Computed values

InGa2NAs2 (space group Imm2, #44) | DFT-r2SCAN (remark: without LO-TO splitting) | highest-frequency Γ mode without LO–TO splitting 443 cm⁻¹
BaGa4Al3 (space group P4/mmm, #123) | r2SCAN+SOC | volume per atom 21.6 Å³ per atom
ScCuAg (space group I4mm, #107) | SCAN | near-Fermi-level density of states (DOS, window half-width ≈ 0.2 eV) 0.346 states/eV per atom | ⟨v_F⟩ 5.546 10⁵ m/s
BaVBiO6 (space group P312, #149) | PET-OMAD-S (machine-learned potential) | elastic stiffness constant C44 29.09 GPa | Poisson's ratio (Voigt–Reuss–Hill average) 0.338 | polycrystalline P-wave velocity 4.526 km/s | polycrystalline shear wave velocity 2.241 km/s | Debye temperature from elastic constants 300.2 K